Simulation summary

crystal	case	theory	heat of solution of V [eV]	heat of solution of V at saturation [eV]	change of volume by one atom of V [Å³]
alpha′-FeCo	dilute solid solution of vanadium	DFT-r2SCAN	0.09	0.26	0.6